Simulation summary

With r2SCAN, we obtain for monoclinic TaO$_5$P in #9 an electron band mass of 1.00 m0.